Computed values

DFT (LDA) predicts that Mn3SnAs (space group P-4m2) has an E_form of 0.43 eV/atom.

DFT-PBEsol predicts that SrMg3Ge2 (space group Pn-3m) has an E_form of -0.20 eV/atom.